First-principles data

PET-OMat-S (machine-learned potential) gives Al3Fe (001) (No. 136) (12.6 Å film) an E_surf of 2.04 J m⁻².